WRu (space group P-6m2, No. 187), neutral W antisite on the Ru site (W<sub>Ru</sub>), 36-atom cell by RPBE => density of states within about 0.4 eV of the Fermi level 0.920 states/eV per atom
Ta3CN2 (space group R32) by PBEsol => density of states within about 0.4 eV of the Fermi level 0.417 states/eV per atom, highest zone-centre vibration of the computed cell 651.4 cm⁻¹, energy of mixing from TaN and TaC in the P-6m2 structure -33.27 meV/atom
ordered Sn<sub>0.5</sub>Ge<sub>0.5</sub> (space group Imm2, No. 44), As at the Ge position (As<sub>Ge</sub>) (site 2 of 5), 10% As by optB88-vdW => density of states within about 0.4 eV of the Fermi level 0.202 states/eV per atom
Ca<sub>3</sub>La (space group Pm-3m, No. 221) by PBE+D3(BJ) (remark: doubtful) => density of states within about 0.4 eV of the Fermi level 1.772 states/eV per atom
TiMoN<sub>2</sub> (space group P-6, No. 174), In at the Mo position (In<sub>Mo</sub>) (site 1 of 3), 1 in 9 by r2SCAN => density of states within about 0.4 eV of the Fermi level 0.202 states/eV per atom
IrRhAl<sub>4</sub> (space group I4/mmm, No. 139) by PBE+rVV10L => density of states within about 0.4 eV of the Fermi level 0.362 states/eV per atom
MgMn<sub>6</sub>Al<sub>3</sub>As<sub>3</sub> (space group P-6m2, No. 187) by PBE => density of states within about 0.4 eV of the Fermi level 0.662 states/eV per atom, spin polarisation near the Fermi level -8.81 %, largest spin moment on one atom 2.174 μB
PtCuAl<sub>4</sub> (space group I422, No. 97), neutral Al antisite on the Pt site (Al<sub>Pt</sub>), 24-atom cell by PBE => density of states within about 0.4 eV of the Fermi level 0.363 states/eV per atom
θ-Al<sub>2</sub>Cu by PBE => density of states within about 0.4 eV of the Fermi level 0.349 states/eV per atom
β-tin silicon by PBE => density of states within about 0.4 eV of the Fermi level 0.357 states/eV per atom
KIn<sub>2</sub>Ga<sub>2</sub> (space group I4/mmm, No. 139), neutral Ga antisite on the In site (Ga<sub>In</sub>), 25-atom cell by PBE => density of states within about 0.4 eV of the Fermi level 0.324 states/eV per atom
HfWCN (space group P3m1, No. 156), B at the C position (B<sub>C</sub>), 1 in 9 by r2SCAN+SOC => density of states within about 0.4 eV of the Fermi level 0.385 states/eV per atom
hexagonal NbWTe4 (space group P-6m2) by rev-vdW-DF2 (remark: doubtful) => density of states within about 0.4 eV of the Fermi level 0.468 states/eV per atom
TiMoS<sub>4</sub> (space group R3m, No. 160) by r2SCAN => density of states within about 0.4 eV of the Fermi level 0.274 states/eV per atom
ordered In<sub>0.5</sub>Al<sub>0.5</sub>As<sub>0.5</sub>Sb<sub>0.5</sub> (space group R3m, No. 160), S at the As position (S<sub>As</sub>), 1 in 7 by optB88-vdW (remark: doubtful) => density of states within about 0.4 eV of the Fermi level 0.139 states/eV per atom
6R-CaSi2 (space group R-3m), Al substituting for Si (site 2 of 2), 1 in 16 by r2SCAN => density of states within about 0.4 eV of the Fermi level 0.178 states/eV per atom